Calculated properties

Compound; Case; Theory; Remark; Result
an extra Na atom in amorphous Ni50Zr50; relaxed from the largest voids, mean over sites; PBEsol on r2SCAN geometries; "the same calculation in r2SCAN missed its lab check; a learned potential made the glass; other atoms move most in some hops; single hops understate the barrier to diffusion"; barrier of the easiest single hop 1.03 eV
additional platinum atom in the amorphous TaC matrix; relaxed from the largest voids, mean over sites; PBEsol on r2SCAN geometries; "the same calculation in r2SCAN missed its lab check; a learned potential made the glass; the glass settled further at some sites; some hops end in hardly any well; single hops understate the barrier to diffusion"; "barrier of the easiest single hop 1.93 eV; solution energy at the easiest hop's saddle (against bulk Pt) 1.03 eV"
additional platinum atom in the amorphous Ru50Ti50 matrix; relaxed from the largest voids, mean over sites; r²SCAN; "this method missed its lab check; a learned potential made the glass; single hops understate the barrier to diffusion"; barrier of the easiest single hop 1.09 eV
additional lithium atom in the amorphous TaB2 matrix; relaxed from the largest voids, mean over sites; r²SCAN; "this method missed its lab check; a learned potential made the glass; other atoms move most in some hops; the glass settled further at some sites; single hops understate the barrier to diffusion"; "barrier of the easiest single hop 2.36 eV; solution energy at the easiest hop's saddle (against bulk Li) 2.21 eV"